Computed values

ωB97M-V/SMD//B3LYP-D4 run on acid hydrolysis of the Si–O bond in the SiO2 cluster model Si(OSiH3)2F-OSiH3 by aqueous H3O⁺, 3 additional explicit H₂O, etchant at 1 mol L⁻¹, associative reaction path (remark: this method missed its lab check; probably too high, as the hydronium must stay beside the bond) finished: gas-phase electronic part of the Gibbs energy barrier at 25 °C = 33.7 kJ/mol, continuum solvation part of the Gibbs energy barrier at 25 °C = 5.5 kJ/mol, zero-point part of the Gibbs energy barrier at 25 °C = 3.1 kJ/mol, thermal enthalpy part of the Gibbs energy barrier at 25 °C = -2.6 kJ/mol, entropic (-TΔS) part of the Gibbs energy barrier at 25 °C = 63.1 kJ/mol
transition-state theory on r2SCAN+rVV10 run on bare Cu(111) surface, reaction HfCp(NMe2)3 → Hf(C5H5)(NMe2)2* + NMe2* (HfCp(NMe2)3 = (cyclopentadienyl)tris(dimethylamido)hafnium) at a full inhibitor layer of HCOOH (bound by HCOOH → CHO2* + ½ H2; 6.7 per nm²), 1.48 nm² supercell, gas pressure 10 Pa (remark: not checked against measurements; a lower path may exist; a surface atom is drawn up, over an unknown barrier; from a constrained structure, not a true saddle; the final products' energy is unknown; the inhibitors move aside, over an unknown barrier; with estimated vibrations) finished: log10 of the net rate per site in s⁻¹, ignoring competing reactions (150 °C) = -22.6, log10 of the net rate per site in s⁻¹, ignoring competing reactions (250 °C) = -19.3, log10 of the net rate per site in s⁻¹, ignoring competing reactions (350 °C) = -17.1
DFT-PBEsol run on rhodium aluminide (RhAl) in Pm-3m, random substitution of aluminum by copper, 12% of Al sites, equivalent to 6.1 per 100 total lattice sites finished: root-mean-square displacement of the atoms from their lattice sites = 0.03 Å, largest principal strain against the perfect crystal at equal volume (in any cell, uncertain by up to 2 points) = 0.1 %
DFT (LDA) run on Mg-substituted Pbca Hf0.5Zr0.5O2 (antipolar orthorhombic), Mg/(all cations) = 3.12%, compensating O vacancy site fraction = 1.56%, in-plane cell vectors of the polar phase's (001) plane scaled by 0% biaxial strain, own orientation of lowest energy, one special quasi-random Zr16Hf15MgO63 cell (remark: not checked against measurements) finished: theoretical band gap (counting any defect levels) = 3.78 eV
B3LYP-D4/C-PCM run on the second transition state in the aqueous cleavage of the Si-O bond of SiH(OH)2-OSiH3 (a cluster model of hydrogen silsesquioxane) by water, 3 further explicit waters, in pure water, associative path; at this point: Si-O breaks and H transfer finished: Si-O distance (bond to the leaving group) = 1.904 Å, magnitude of the imaginary frequency = 559 cm-1
DFT (r2SCAN) run on titanium disilicide (TiSi2) in Fddd, freestanding (010) thin film (t = 1.24 nm), 18-atomic-layer slab, Si termination on both sides, each truncated 0.72 Å above the underlying Ti layer, current in the [100] direction at 300 K, axes chosen so that a < b < c (remark: not checked against measurements) finished: ballistic conductance per width (Fermi level shifted by -0.2 eV) = 10.1 G₀/nm, ballistic conductance per width (Fermi level shifted by -0.1 eV) = 9.54 G₀/nm, ballistic conductance per width (Fermi level shifted by +0.1 eV) = 8.56 G₀/nm, ballistic conductance per width (Fermi level shifted by +0.2 eV) = 7.17 G₀/nm
DFT (r2SCAN) run on IGZO (InGaZnO4) in P2/m, Al–Hf defect pair (Al_Ga–Hf_In), Ga/Zn row ordering, q = +1, In site with 6 In–O bonds of 2.17–2.23 Å (remark: such values missed their lab check) finished: initial-state O 1s binding-energy shift from the perfect crystal (one atom 1.2 Å from the defect's centre) = 0.15 eV, initial-state O 1s binding-energy shift from the perfect crystal (one atom 1.3 Å from the defect's centre) = 0.20 eV, initial-state O 1s binding-energy shift from the perfect crystal (mean over 2 atoms 2.7 Å from the defect's centre) = 0.26 eV, initial-state O 1s binding-energy shift from the perfect crystal (mean over 2 atoms 2.8 Å from the defect's centre) = 0.08 eV, initial-state O 1s binding-energy shift from the perfect crystal (mean over 2 atoms 3.0 Å from the defect's centre) = 0.27 eV, initial-state O 1s binding-energy shift from the perfect crystal (one atom 3.4 Å from the defect's centre) = 0.68 eV
hybrid DFT (HSE06) run on near-interface oxygen vacancy in a-Al2O3/a-InGaZnO4, 5.1 Å into the amorphous Al2O3 from interface 1, total charge +2, reaction: H in the O vacancy + H on a nearby anion → the vacancy + H2 (remark: one path at one site in one model; not checked against measurements) finished: forward barrier = 1.75 eV, reverse barrier = 0.47 eV, reaction energy (final less initial state) = 1.28 eV
DFT (LDA) run on SrTiO3-based perovskite alloy with 1 Zn on the Ti sublattice and 2 La on the Sr sublattice per 4 formula units, most stable configuration found, fully relaxed, P1 symmetry, pseudocubic a ≤ b ≤ c (remark: the same calculation in r2SCAN+rVV10 missed its lab check; the cell is polar, so this may be a frozen ferroelectric's response; omits the quantum motion that keeps real SrTiO3 non-polar) finished: soft-mode frequency along a = 107 cm-1, soft-mode frequency along b = 143 cm-1, soft-mode frequency along c = 146 cm-1, soft-mode share of the ionic permittivity along a = 0.38, soft-mode share of the ionic permittivity along b = 0.25, soft-mode share of the ionic permittivity along c = 0.35
r2SCAN+rVV10//rev-vdW-DF2 run on elementary step AlH3Cl* + * → AlH2Cl* + H* on Mo(110) (remark: this method puts whole depositions too far uphill; a bond is so stretched that an adsorbate may be little more than its pieces) finished: reaction energy (each species adsorbed separately) = -0.57 eV
a collision-limit estimate on CCSD(T)//PBE0-D3(BJ) with Lindemann falloff run on gas-phase reaction Mo(C6H6)(CO)3 → Mo(C6H6)(CO)2 + CO (remark: not checked against measurements) finished: log10 of an upper bound on the rate constant in s⁻¹ (300 °C, in 100 Pa of N2) = -0.7
LAK on r2SCAN geometries run on non-crystalline In-Zn oxide of metal composition In:Zn = 1:1, O atom (bonded to 4 Zn; 3.12 Å from the defect) at an O vacancy (charge 0; the missing O was bonded to 3 In and 1 Zn; nearest metals Zn at 1.9 Å, In at 2.1 Å, In at 2.2 Å, In at 2.7 Å and Zn at 3.3 Å) (remark: such values missed their lab check; a learned potential made the glass; the structure isn't a minimum in HSE06; it may ionize in a larger cell) finished: quadrupole coupling C_Q of ¹⁷O = 2.69 MHz
r2SCAN+rVV10 run on wurtzite CdS in P63mc, Sb on S's site (remark: the spin is unsure) finished: unpaired electrons (charge +3) = 0.0, unpaired electrons (charge 0) = 1, unpaired electrons (charge -1) = 0.0
hybrid DFT (HSE06) run on 3C-silicon carbide in F-43m, O incorporated on the C sublattice (O_C), most favourable atomic arrangement for each defect charge (remark: one charge would lose its carrier to a band; not checked against measurements) finished: transition level above valence band (+1/0) = 2.32 eV, pressure coefficient of the transition level's height above the valence band (+1/0) = 10 meV/GPa, pressure coefficient of the transition level's depth below the conduction band (+1/0) = -12 meV/GPa
r2SCAN + Landauer transport run on H at the Σ7 [0001] symmetric tilt grain boundary with (21-30) boundary plane in hcp Ru, interstitial, 3.28 solute atoms/nm² (remark: this method missed its lab check on pure metals' clean boundaries) finished: specific resistance added to the clean boundary's = 0.014 fΩ m², specific resistance = 0.591 fΩ m², mean electron reflection probability = 46.4 %, Landauer conductance per area = 0.7853 ×10¹⁵ S/m²
DFT (r2SCAN) run on non-crystalline In-Ga oxide of metal composition In:Ga = 3:1, O atom (bonded to 3 In; 3.89 Å from the defect) at interstitial H (charge -1; as a hydroxyl; nearest metals In at 2.5 Å, In at 2.7 Å, In at 2.7 Å, In at 2.7 Å and In at 2.8 Å) (remark: not checked against measurements; a learned potential made the glass; it may ionize in a larger cell; metals trap two of the electrons, and in HSE06 such forms are almost never as stable as charge +1; without the cell's charged background, about 0.2 eV higher per unit of positive charge; with the core hole its sign may differ) finished: initial-state O 1s binding-energy shift (relative to its element's mean in the defect-free film) = -0.07 eV, initial-state O 1s binding-energy shift (relative to the same atom without the defect) = 0.04 eV
collision-limit rate theory on ωB97M-V//ωB97X-D3(BJ) run on the gas-phase protolysis Rh(acac)(cod) + CH3OH → Rh(CH3O)(cod) + Hacac, Hacac: acetylacetone (enol), acac: acetylacetonate, cod: 1,5-cyclooctadiene (remark: this method missed its lab check on rates; no saddle was found, and the real rate may be far lower) finished: log10 of an upper bound on the reaction probability per collision (100 °C, high-pressure limit) = -17.6, log10 of an upper bound on the reaction probability per collision (200 °C, high-pressure limit) = -13.6, log10 of an upper bound on the reaction probability per collision (300 °C, high-pressure limit) = -11.0, log10 of an upper bound on the reaction probability per collision (400 °C, high-pressure limit) = -9.1
B2GP-PLYP-D3(BJ)//ωB97X-D3(BJ) run on gaseous ReF, name: rhenium monofluoride (remark: not checked against measurements) finished: anion vertical detachment energy = 1.76 eV
rev-vdW-DF2//r2SCAN+rVV10 run on (0001) face of beta-Si3N4 carrying 6.0 NH2 and 6.0 NH groups per square nanometer, etch step (*N)2SiF2 + COF2(g) → (*N)SiF3 + *N(COF) (COF2 breaking the Si-N back bond; once the site has reacted with 1 HF; the site also has a dative bond to *NH2), 1.50 nm² supercell (remark: r2SCAN+rVV10 missed its lab check on barriers) finished: activation barrier (from the adsorbed state) = 1.14 eV, transition-state energy (relative to the separated reactants) = 0.74 eV, reverse barrier = 0.69 eV
RPBE//rev-vdW-DF2 run on reaction 2 Co(iPr-dad)2(g) + SiCl4(g) → Co2Si(s) + 4 CH3CN(g) + 2 C2H4(g) + 10 C2H2(g) + 4 H2(g) + 4 HCl(g) + 4 NH3(g), iPr-dad: 1,4-diisopropyl-1,4-diazabutadiene (remark: this method missed its lab check, putting depositions too far uphill) finished: electronic reaction energy = 26.48 eV, reaction free energy with each gas at 1 bar (200 °C) = 4.83 eV, reaction free energy with each gas at 1 bar (300 °C) = 0.92 eV, reaction free energy with each gas at 1 bar (400 °C) = -2.99 eV
PBEsol ΔSCF on HSE06 geometries run on Al-doped HfO2/SiO2 gate stack on Si(001), Hf atom (bonded to 7 O at 2.09 to 2.34 Å; 4.9 Å into the amorphous HfO2 from the SiO2/HfO2 interface nearest the channel's upper face) in a stack (remark: atoms' shifts narrowly missed their lab check; one small model of the interface; a final state kept from drawing electrons into an empty level; the frozen core made Hf's shifts 21% too large in test molecules) finished: core-level Hf 4f binding-energy shift (relative to the mean line inside the amorphous HfO2) = 0.07 eV, initial-state part of the Hf 4f shift (relative to the mean line inside the amorphous HfO2) = 0.09 eV, final-state (screening) part of the Hf 4f shift (relative to the mean line inside the amorphous HfO2) = -0.02 eV
PBE0-D3(BJ)//ωB97X-D3(BJ) run on gas-phase dissociative attachment (e + PtO(OH)2 → OH + PtO(OH)⁻) (remark: not checked against measurements) finished: thermochemical threshold energy at 0 K = -0.59 eV
hybrid DFT (HSE06) run on polar orthorhombic (Pca21) HfO2 with Ce on 12.5% of the cation sites, with the dopants clustered on neighbouring sites, stress-free, Hf28Ce4O64 cell (remark: not checked against measurements) finished: mean optical permittivity = 4.57
r2SCAN+rVV10 run on single Sc atom on free-standing monolayer 1H-WS2 with a single W vacancy (remark: not checked against measurements; the atom falls into the opening, which then holds it; leaving the opening costs more) finished: barrier to pass through the sheet from where it lands = 0.00 eV
PBE0-D3(BJ) run on the gas-phase reaction Ir(thd)(C2H4)2 → Ir(C2H4)2 + thd, thd: 2,2,6,6-tetramethyl-3,5-heptanedionato (remark: not checked against measurements) finished: bond dissociation enthalpy at 298 K = 371.3 kJ/mol, reaction entropy at 298 K and 1 bar = 239 J/(mol K)
r2SCAN molecular dynamics run on a-SiO2 surface model carrying 1.4 free OH per square nanometre, one impact of a neutral 35 eV Ar atom, incident along the normal, aimed at a point 0.1 Å from the highest Si atom, on a line that passes 1.28 Å from O at the top and 1.96 Å from H 0.1 Å above the top, slab at 0 K, at the moment of the greatest force on the projectile (remark: one trajectory, not a mean; a learned potential made the glass) finished: force on the projectile = 49.4 eV/Å, distance from the projectile to the nearest Si atom = 1.50 Å, depth of the projectile (below the host's highest atom, negative above it) = -0.40 Å, kinetic energy of the projectile = 9.16 eV
LAK + Boltzmann transport with a constant mean free path run on BaTaSe3 in P63/mmc, r2SCAN structure (remark: not checked against measurements; without dispersion, so weakly bound layers or chains may lie too far apart) finished: transverse orbital magnetoresistance Δρ/ρ (averaged over three axes, with field times mean free path at 100 T nm) = 0.48 %, transverse orbital magnetoresistance Δρ/ρ (averaged over three axes, with field times mean free path at 1000 T nm) = 25 %, longitudinal orbital magnetoresistance Δρ/ρ (averaged over three axes, with field times mean free path at 100 T nm) = 0.082 %, longitudinal orbital magnetoresistance Δρ/ρ (averaged over three axes, with field times mean free path at 1000 T nm) = 3.9 %
transition-state theory on rev-vdW-DF2//r2SCAN+rVV10 run on native oxide of molybdenum, modeled as amorphous MoO3 with 4.1 OH per nm², HfCl4 adsorbed on a full inhibitor layer of aniline (bound by aniline + OH* → C6H6N* + H2O; 2.7 per nm²), 1.46 nm² supercell, gas pressure 10 Pa (remark: not checked against measurements; one patch of a glass that a learned potential made; with estimated vibrations) finished: log10 of the equilibrium fractional coverage by the intact molecule, ignoring reactions (250 °C) = -3.8
r2SCAN+rVV10 run on Ca and Zr co-doped wurtzite AlN (16.7% and 16.7% of cation sites, respectively), film orientation (0001), -2% biaxial strain, Al32Ca8Zr8N48 simulation cell, one quasi-random structure (remark: this method missed its lab check) finished: optical permittivity perpendicular to c = 5.11, optical permittivity along c = 5.26
CCSD(T)//ωB97X-D3(BJ) run on the gas-phase dissociative ionization e⁻ + BCl2(OSiH3) → BCl2 + SiH3O⁺ (rearranged) + 2 e⁻ (remark: not checked against measurements) finished: thermochemical threshold energy at 0 K = 12.60 eV
r2SCAN on r2SCAN+rVV10 geometries run on bare GaN (10-10) substrate, Si atom (in C2H6ClSi; bonded to 2 C and Cl, and to N of the surface) of reacted SiMe3Cl (split into C2H6ClSi (on Ga and N) and CH3 (on Ga)), 1.01 nm⁻² coverage (remark: other products may be lower) finished: Bader charge of Si (ground state) = 2.82 e, Bader charge of Si (with the core hole, counting its charge) = 2.08 e, adsorbate's gain of Bader electrons with the core hole (which overstates the charge transfer) = 0.43
transition-state theory on r2SCAN+rVV10 run on a-HfO2 slab with 6.7 surface OH per nm², reaction O-H* + Hf(NMe2)4 → O-Hf(NMe2)3* + HNMe2 (Hf(NMe2)4 = tetrakis(dimethylamido)hafnium) at a full inhibitor layer of (dimethylamino)trimethylsilane (bound by SiMe3(NMe2) + H* → SiC3H9* + C2H7N; 2.5 per nm²), less one molecule per cell,, 1.19 nm² supercell, gas pressure 10 Pa (remark: not checked against measurements; from a constrained structure, not a true saddle; one patch of a glass that a learned potential made; with estimated vibrations) finished: log10 of the net rate per site in s⁻¹, ignoring competing reactions (150 °C) = 4.1, log10 of the net rate per site in s⁻¹, ignoring competing reactions (250 °C) = 4.1, log10 of the net rate per site in s⁻¹, ignoring competing reactions (350 °C) = 3.4